DFT results

CH2F2 adsorbed on Ru(0001), with a quarter layer of O in hcp hollows (2×2), coverage 0.99 per nm², intact
functional: r2SCAN+rVV10
shortest bond from adsorbate F to surface Ru: 2.38 Å
largest change in C-F bond length on adsorption: 0.046 Å
largest change in C-H bond length on adsorption: -0.001 Å